Computed values

Q: What does MS1 give for Sr₂RuAlO₆ (Fm-3m, no. 225) (+1.5% biaxial (001) strain at constant perpendicular cell length) (remark: not the ground state; doubtful: the cell isn't fully relaxed)?
A: The computed band gap is 0.44 eV.

Task: estimate the r2SCAN result for Ti₃VAl₂N₂ (P3m1, no. 156).
Answer: formation energy -1.19 eV per atom

Q: What does MACE-MPA-0 (machine-learned potential) give for BaSrZn2O2S2 (P3m1)?
A: The elastic constant C44 is 27.54 GPa, the Poisson's ratio (Hill average) is 0.301, the longitudinal speed of sound in a polycrystal is 4.506 km/s, the transverse speed of sound in a polycrystal is 2.406 km/s and the elastic Debye temperature is 290.5 K.

Task: estimate the MACE-MPA-0 (machine-learned potential) result for YCuTe2O8 (P-1) (on the lattice of YCuW2O8) (remark: without LO-TO splitting).
Answer: highest zone-center phonon 738 cm⁻¹

Q: What does HSE06 give for fluorite-type PtAl₂ (Fm-3m, no. 225) (+1.2% [111] uniaxial strain)?
A: The lowest optical phonon at the zone centre (negative if imaginary) is 228.0 cm⁻¹.

Q: What does PBEsol give for LaMnCo₂ (R-3m, no. 166)?
A: The bulk modulus is 98 GPa.

Task: estimate the LAK result for ScAuAg (I4mm).
Answer: density of states within about 0.4 eV of the Fermi level 0.343 states/eV per atom

Q: What does r2SCAN give for BaIBr (Pnma, no. 62)?
A: The lattice constant a is 8.784 Å, the lattice constant b is 5.109 Å, the lattice constant c is 10.15 Å, the density is 5.019 g/cm³, the mean distance to the nearest neighbour is 3.416 Å and the mean distance from Ba to its 9 nearest neighbours is 3.531 Å.
In the lab, BaIBr (Pnma) shows a density of 5.2 g/cm³ (single crystal, Eu-doped).

Task: estimate the HSE06 result for ordered Rb₀.₅K₀.₅ZnP (P-3m1, no. 164).
Answer: computed smallest direct gap 1.518 eV

Q: What does HSE06 give for TaIr (Cmmm, no. 65)?
A: The formation energy is -0.68 eV per atom.

Q: What does PBEsol give for CsRb2InBr3Cl (Pm) (remark: doubtful)?
A: The hole mass (harmonic mean over directions) is 2.080 m_e.

Q: What does rVV10 give for Na₃Ca₃AsSb₂ (P-62m, no. 189)?
A: The lowest optical phonon at the zone centre (negative if imaginary) is 71.59 cm⁻¹.

Task: estimate the PET-OMat-S (machine-learned potential) result for Hf₂TiCoV₄Ge₄ (Amm2, no. 38) (pressurized to 5 GPa).
Answer: volume 15.2 Å³ per atom

Q: What does SevenNet-l3i5 (machine-learned potential) give for HfSn₂GeO₈ (Cmm2, no. 35)?
A: The volume is 11.9 Å³ per atom.

Q: What does LDA give for SrMnIrAs₂ (F222, no. 22)?
A: The magnetic moment is 0.00 μB per atom.

Task: estimate the r2SCAN0 result for Ag₂HgGeS₃Te (Cm, no. 8) (remark: doubtful).
Answer: computed smallest direct gap 1.833 eV